DFT results

HISS predicts that a vacant O site near the interface of orthorhombic-phase Hf0.5Zr0.5O2(100) on amorphous SiO2 (depth into orthorhombic Hf0.5Zr0.5O2 from interface 2: 1.8 Å) (remark: one site in one model; shallow levels aren't counted) has a favoured charge state with the Fermi level at the valence band edge of orthorhombic Hf0.5Zr0.5O2 of 2 e and a stable charge state with the Fermi level at the CBM of orthorhombic Hf0.5Zr0.5O2 of -2 e.
TASK gives an O vacancy with added 2 H near the interface of orthorhombic Hf0.5Zr0.5O2(100) on amorphous Al2O3 (0.0 Å into the amorphous Al2O3 from interface 1) (remark: one site in one model; shallow levels aren't counted; the passivant doesn't stay bonded at the defect; a nearby site is lower; a lower state of another sort isn't counted; its depth differs with its charge) a favoured charge state with the Fermi level at the valence band edge of orthorhombic Hf0.5Zr0.5O2 of 4 e and a stable charge state with the Fermi level at the CBM of orthorhombic Hf0.5Zr0.5O2 of -2 e.